## Sc<sub>2</sub>GaSn<sub>3</sub> (I4<sub>1</sub>/amd), (001) surface, 7.5 Å thick layer
r²SCAN results
WF: 4.3 eV

## Ba3NiO4 (R-3c), Zn substituting for Ni, 1 in 4
HSE results
lattice constant a: 7.852 Å
length of lattice vector c: 16.62 Å
mean dopant–neighbour distance over the 3 closest atoms: 1.878 Å
relative change in volume per atom: 0.275 %

## Zr<sub>4</sub>CrZn<sub>3</sub> (P4/mmm), (110) surface, 6.9 Å thick layer
HSE results
remark: doubtful: the cells may be in different spin or electronic states, so their differences needn't come from the stated change
WF: 4.2 eV

## HfCoAl (P-62m), (10-10) surface, 17.7 Å thick layer
HSE results
density of electronic states g(E) within roughly 0.2 eV on either side of the Fermi level: 0.573 states/eV per atom

## Zr<sub>3</sub>PdPtNiAl<sub>3</sub> (P-6)
MACE-MPA-0 (machine-learned potential) results
formation energy per atom: -0.8 eV/atom

## ScZr4Ru5 (P4/mmm), (110) surface, 9.1 Å film
MS-PBEl results
WF: 4.1 eV

## YAu2Al4Si (P4/nmm), neutral Au-on-Si antisite, 32-atom cell
r²SCAN+SOC results
density of electronic states g(E) within roughly 0.4 eV on either side of the Fermi level: 0.239 states/eV per atom

## Cs<sub>2</sub>NiPdC<sub>4</sub>N<sub>4</sub>Br<sub>2</sub> (I4/mmm)
DFT-LDA results
remark: doubtful: it includes the strain energy of another functional's geometry
excess enthalpy over a mechanical mixture of I4/mmm CsNiC<sub>2</sub>N<sub>2</sub>Br and I4/mmm CsPdC<sub>2</sub>N<sub>2</sub>Br: 0.904 meV atom⁻¹